First-principles data

At the r2SCAN+D3(BJ) level, BaAg2F12 (space group P-4m2) (remark: doubtful) shows a hole mass (harmonic mean over directions) of 3.370 m_e.
According to TM, Pd₂BiTe₃ (space group No. 164) has a density of states within about 0.4 eV of the Fermi level of 0.499 states/eV per atom.
According to r²SCAN, the (110) MoPt₂Ge₃ surface (space group No. 26) (10.1 Å thin film) has a work function of 4.78 eV.
According to r²SCAN, a neutral B interstitial in MoIr6Rh (space group P-6m2) (24-atom cell) has a density of states within about 0.4 eV of the Fermi level of 0.936 states/eV per atom.
According to rMS-RPBEl, Mg₂Cd₂S₃Se (space group No. 123) has an energy of formation of -0.86 eV per atom.
According to r2SCAN+SOC, Hf₄GaSnN₂ (space group No. 187) (remark: doubtful: it includes the strain energy of another functional's geometry) has an energy of formation of -1.15 eV per atom.
At the MACE-MPA-0+D3(BJ) (machine-learned potential) level, Li2SeI6 (space group R-3) shows a bulk modulus of 17 GPa.
At the r²SCAN level, Nb2CuAl3 (space group P63/mmc) shows a density of states within about 0.4 eV of the Fermi level of 0.316 states/eV per atom.
At the HSE06 level, FeSi2 (space group P4/mmm) shows a density of states within about 0.4 eV of the Fermi level of 0.284 states/eV per atom.
At the PBEsol level, V₂CoNi₂Si₄ (space group No. 107) shows a lowest optical phonon at the zone centre (negative if imaginary) of 125.0 cm⁻¹.
According to PBEsol, Y₂NiIn (space group No. 123) has an energy of formation of -0.46 eV per atom.
At the r2SCAN+rVV10 level, the (10-11) Mn₃Ga₄ surface (space group No. 166) (3.5 Å thin film) shows a net moment of 1.59 μB per atom.
According to HSE06, a (100) film of Cu5Zn2Al (about 7 Å thick ({110} on the underlying tetragonal axes), with Sn for the outermost Al) has a computed band gap of 0.00 eV.
According to PBEsol+SOC, a neutral Si vacancy in Li4Sr3Si2N6 (space group C2/m) (45-atom cell) (remark: doubtful: the moment doesn't fit the electron count, so bands are partly filled on this k-mesh) has a net spin moment of the cell of 3.524 μB, a largest spin moment on one atom of 0.585 μB and a largest orbital moment on one atom, in size of 0.001 μB.
According to r²SCAN, the (010) surface of RbLiCd3O4 (space group Cm) (5.5 Å film) has an ionization potential of 4.70 eV.
At the vdW-DF2 level, the neutral Va_{Mg} defect (12-fold site) in Mg₆ZnIn₂ (space group No. 189) (27-atom supercell, referenced to the pure elements) (remark: doubtful: it includes the strain energy of another functional's geometry) shows a defect formation energy of 0.26 eV.
At the r²SCAN level, Pb substituting for Ge (site 4 of 5) in SnGe8Si3 (space group C2) (1 in 24) shows a lattice constant a of 5.716 Å, a lattice constant b of 17.11 Å, a lattice constant c of 5.711 Å, a mean distance from the doped site to its 4 nearest neighbours of 2.656 Å and a change in volume per atom of 1.709 %.
According to PBEsol, RhRu3Ni2 (space group Pm) (remark: doubtful: it relaxed to a cell whose proportions differ from the given one's by over 8%) has a volume of 12.5 Å³ per atom.
According to r2SCAN+rVV10+SOC, IrPt₃Sb₈ (space group No. 148) (remark: doubtful: it includes the strain energy of another functional's geometry) has an energy of formation of -0.46 eV per atom.
According to optB86b-vdW, Fe₅Si₃ (space group No. 193) has a density of states within about 0.4 eV of the Fermi level of 0.939 states/eV per atom, a spin polarisation near the Fermi level of -37.55 % and a largest spin moment on one atom of 1.747 μB. In the lab, it shows an ordered moment of 1.05 μB (Mn5Si3 type, for Fe, one of two inequivalent Fe sites).
According to vdW-DF, Sr₂Au₄ZnSi₃ (space group No. 21) has a density of states within about 0.4 eV of the Fermi level of 0.389 states/eV per atom.
According to MACE-MPA-0 (machine-learned potential), gallium tantalate (space group No. 12) (remark: without LO-TO splitting) has a top optical phonon of 893 cm⁻¹.
According to r²SCAN, a neutral N interstitial in Hf4ZnN2 (space group P21/m) (28-atom cell) has a largest shift of a host atom of 0.369 Å.
At the r2SCAN+SOC level, the Pb_{Al} defect in 211 MAX phase Ta₂AlC (site fraction 1/8) shows a substitution energy of 1.91 eV.
According to SOGGA11, ZrAlNb₂C₃ (space group No. 8) has an energy of formation of -0.63 eV per atom.
According to r²SCAN, the (100) surface of Ag3Sn (space group I4/mmm) (4.2 Å film) has a mean distance to the nearest neighbour of 2.877 Å, a distance between the film's outermost nuclei of 2.327 Å and a shortest distance between two atoms of 2.865 Å.
At the HSE06 level, La₄AlGa₃O₁₂ (space group No. 2) shows a shear modulus (Hill average) of 95.66 GPa, a Young's modulus (Hill average) of 243.7 GPa, a highest zone-centre vibration of the computed cell of 731.7 cm⁻¹, an energy of mixing from LaGaO3 and LaAlO3 in the Pnma structure of 5.141 meV/atom, a Poisson's ratio (Hill average) of 0.274 and a longitudinal speed of sound in a polycrystal of 6.588 km/s.
At the rVV10 level, a sheet of VPtS4 (space group C2/m) (1 layer) shows a cleavage energy of 0.49 J/m².
At the r2SCAN+rVV10 level, the (010) Nb₂W₂Mo surface (space group No. 42) (4.5 Å thin film) shows a work function of 4.62 eV.
According to r2SCAN+SOC, the (10-10) TaAu₅ surface (space group No. 189) (4.3 Å thin film) has a work function of 5.18 eV.
At the optB88-vdW level, the P_{O} defect (next to 2 Ca and 4 Sr) in ordered Sr₀.₅Ca₀.₅O (space group No. 123) (site fraction 1/16) shows a computed widest gap near the Fermi level of 1.981 eV and a computed gap between filled and empty levels of 0.000 eV.
At the vdW-DF level, the Hf_{Zr} defect in ordered Zr₀.₅Ti₀.₅Se₂ (space group No. 10) (site fraction 1/4) shows a density of states within about 0.4 eV of the Fermi level of 0.258 states/eV per atom.